Computed values

r2SCAN+rVV10 run on C28H46Mn (P-1) finished: other spins edge below the valence band top = 0.71 eV, other spins edge above the conduction band bottom = 1.28 eV
r2SCAN+U run on Gd2Mo2O7 (I41/a) finished: other spins edge below the valence band top = 2.10 eV, other spins edge above the conduction band bottom = 1.30 eV
r2SCAN+U run on CsCaPuBr6 (P-31c) finished: other spins edge below the valence band top = 1.20 eV, other spins edge above the conduction band bottom = 1.71 eV
r2SCAN+U run on RbNiSbF6 (P3) finished: other spins edge below the valence band top = 0.06 eV, other spins edge above the conduction band bottom = 0.63 eV
r²SCAN run on GdYF6 (P-6) finished: other spins edge below the valence band top = 0.21 eV, other spins edge above the conduction band bottom = 2.14 eV
r2SCAN+U run on YbCoO3 (Pnma) finished: other spins edge below the valence band top = 0.20 eV, other spins edge above the conduction band bottom = 1.15 eV
r2SCAN+U run on Ba9Ca3La4Fe8O30 (P1) finished: other spins edge below the valence band top = 0.12 eV, other spins edge above the conduction band bottom = 0.17 eV
r2SCAN+U run on Li3MnV(P2O7)2 (P1) finished: other spins edge below the valence band top = 1.59 eV, other spins edge above the conduction band bottom = 1.28 eV
r2SCAN+rVV10 run on C12H8CuN4O2 (P-1) finished: other spins edge below the valence band top = 0.30 eV, other spins edge above the conduction band bottom = 0.33 eV
r2SCAN+rVV10 run on Cs2PaBr2Cl4 (C2/m) finished: other spins edge below the valence band top = 2.75 eV, other spins edge above the conduction band bottom = 0.43 eV
r2SCAN+U run on Rb2SrNpO4 (P2/m) finished: other spins edge below the valence band top = 1.59 eV, other spins edge above the conduction band bottom = 0.28 eV
r²SCAN run on Sr6AmO8 (Fm-3m) finished: other spins edge below the valence band top = 1.66 eV, other spins edge above the conduction band bottom = 1.71 eV
r2SCAN+U run on Rb2CuCoCl6 (C2/m) finished: other spins edge below the valence band top = 0.38 eV, other spins edge above the conduction band bottom = 1.67 eV
r2SCAN+U run on MgGa2VO6 (P1) finished: other spins edge below the valence band top = 1.39 eV, other spins edge above the conduction band bottom = 0.76 eV
r2SCAN+U run on Cu2InCrO4 (P-3m1) finished: other spins edge below the valence band top = 0.08 eV, other spins edge above the conduction band bottom = 0.14 eV
r2SCAN+U run on CsFePO4·6H2O (P1) finished: other spins edge below the valence band top = 1.46 eV, other spins edge above the conduction band bottom = 0.08 eV
r2SCAN+U run on Magnéli phase V6O11 finished: other spins edge below the valence band top = 1.86 eV, other spins edge above the conduction band bottom = 0.81 eV
r2SCAN+rVV10 run on C30H24CoN8O10 (P-1) finished: other spins edge below the valence band top = 0.98 eV, other spins edge above the conduction band bottom = 0.01 eV
r2SCAN+rVV10 run on C10H9CuN3O6PV (P-1) finished: other spins edge below the valence band top = 0.04 eV, other spins edge above the conduction band bottom = 1.02 eV
r2SCAN+rVV10 run on Hg3USe2Cl6 (C2/m) finished: other spins edge below the valence band top = 1.47 eV, other spins edge above the conduction band bottom = 0.00 eV
r2SCAN+U run on LiNpSn2Cl8 (P-1) finished: other spins edge below the valence band top = 0.76 eV, other spins edge above the conduction band bottom = 0.23 eV
r2SCAN+U run on Fe3CrSn2(PO4)6 (R3) finished: other spins edge below the valence band top = 0.06 eV, other spins edge above the conduction band bottom = 0.46 eV
r2SCAN+U run on K2InPuBr6 (P21/c) finished: other spins edge below the valence band top = 0.32 eV, other spins edge above the conduction band bottom = 1.66 eV
r2SCAN+U run on Na2LiCrCl6 (R3) finished: other spins edge below the valence band top = 0.23 eV, other spins edge above the conduction band bottom = 1.39 eV
r2SCAN+U run on NaTlUCl6 (P-31c) finished: other spins edge below the valence band top = 0.76 eV, other spins edge above the conduction band bottom = 0.92 eV
r²SCAN run on Gd3NSe3 (Pnma) finished: other spins edge below the valence band top = 0.09 eV, other spins edge above the conduction band bottom = 0.01 eV
r2SCAN+U run on Rb3U2Ge2O11 (P21/c) finished: other spins edge below the valence band top = 1.17 eV, other spins edge above the conduction band bottom = 0.01 eV
r2SCAN+rVV10 run on C20H40CuN6O6 (P-1) finished: other spins edge below the valence band top = 0.43 eV, other spins edge above the conduction band bottom = 1.31 eV
r2SCAN+U run on CaBiMnO5 (P21/c) finished: other spins edge below the valence band top = 1.02 eV, other spins edge above the conduction band bottom = 0.82 eV
r2SCAN+U run on KTP-type KCr(PO4)F finished: other spins edge below the valence band top = 0.93 eV, other spins edge above the conduction band bottom = 1.05 eV
r2SCAN+U run on Na4MnO4 (P-1) finished: other spins edge below the valence band top = 1.78 eV, other spins edge above the conduction band bottom = 1.09 eV
r2SCAN+U run on Rb2Pu(BO3)2 (R-3m) finished: other spins edge below the valence band top = 0.54 eV, other spins edge above the conduction band bottom = 1.04 eV